First-principles data

CsRbSe$_{5}$ [Cm] | r2SCAN+rVV10 | hull distance 13 meV per atom | cohesive energy per atom 2.88 eV/atom | crystallographic density D$_{x}$ 4.55 g/cm³
CuMnTe$_{4}$ [P2$_{1}$/c] | r2SCAN+rVV10 | (ρλ)_max (worst transport axis) 41.4 ×10⁻¹⁶ Ω m² | spin polarization P of the electric current 67 %
Co$_{3}$PtTe$_{8}$ [C2/m] | r2SCAN+rVV10 | CIELAB lightness L* 79 | color coordinate a* -4 | b* 5 | chroma in the CIE L*a*b* colour space 6
InGa$_{2}$ [Imma] | r²SCAN | smallest gallium–gallium separation d$_{min}$ 2.59 Å | In–Ga nearest-neighbor distance 3.09 Å